DFT results

When the surface reaction CCHCHCCHC(ads) → CCHCHC(ads) + CHC(ads) on CO-covered Rh(111) (4.0 CO per nm²) (simulation cell of 1.01 nm² in the surface plane) is calculated with rev-vdW-DF2 (remark: this method missed its lab check on clean surfaces' barriers), the activation barrier from the adsorbed reactant is 1.41 eV, the reverse activation barrier from the separately adsorbed products is 1.11 eV and the energy of the transition state less that on the clean surface, both relative to the gas is 0.02 eV. When MoBr$_4$* dissociation to MoBr$_3$* + Br* on Al/Mo(110) with 14.3 Al atoms/nm² (simulation cell of 1.12 nm² in the surface plane) is calculated with r2SCAN+rVV10//rev-vdW-DF2 (remark: the same calculation in rev-vdW-DF2 missed its lab check on clean surfaces' barriers; it may split as it lands), the activation barrier from the adsorbed reactant is 0.27 eV.